Simulation summary

When the oxygen vacancy with 2 neighboring O replaced by 2 N near the interface between amorphous SiO2 and amorphous InGaZnO4 (model 2) (2.3 Å into the a-InGaZnO4 from interface 1) is calculated with TASK (remark: one site in one model; a metastable level in HSE06; the glass itself may hold the carrier; the defect moves or rebonds away from this site; includes a wider rearrangement of the stack; an unsure charge correction; its depth differs with its charge; the same calculation in HSE06 missed its lab check), the transition level above valence band of amorphous InGaZnO4 (+2/+1) is 0.55 eV.